Simulation summary

At the DFT (LDA) level, Mn substituting for Ru at the Σ5 (210)[001] symmetric tilt grain boundary in CsCl-type RuAl (0.84 solute atoms per nm²) shows a magnetic moment of the Mn solute of 2.69 Bohr magnetons.